First-principles data

trigonal ThAm2O6 (P-3m1, No. 164) / DFT (r2SCAN) / intraband plasma frequency: 1.85 eV / r.m.s. Fermi speed: 1.75 ×10⁵ m/s / electrical resistivity times electron MFP: 26.3 ×10⁻¹⁶ Ω m² / plasma frequency along the direction where it is lowest: 0.49 eV / max. plasma freq.: 2.24 eV / resistivity × MFP along the best axis: 18.2 ×10⁻¹⁶ Ω m²
orthorhombic Y2ZrCo (Pnma, No. 62) / DFT (r2SCAN) / intraband plasma frequency: 2.03 eV / r.m.s. Fermi speed: 1.87 ×10⁵ m/s / electrical resistivity times electron MFP: 24.1 ×10⁻¹⁶ Ω m² / plasma frequency along the direction where it is lowest: 1.90 eV / max. plasma freq.: 2.26 eV / resistivity × MFP along the best axis: 19.6 ×10⁻¹⁶ Ω m²